First-principles data

crystal, functional, Eckart tunneling factor at the highest transition state (100 °C), Eckart tunneling factor at the highest transition state (200 °C), Eckart tunneling factor at the highest transition state (300 °C), Eckart tunneling factor at the highest transition state (400 °C)
gas-phase conversion of SiHCl3 to SiHCl2N(CH3)2 via protonolysis by HN(CH3)2 with release of HCl, ωB97M-V//ωB97X-D3(BJ), 1, 1, 1, 1